First-principles data

monoclinic intermetallic CaHfPd7Hg3 (Pm, monoclinic) by PBEsol => average distance from the Pd site to the atoms in its nearest-neighbour shell 2.816 Å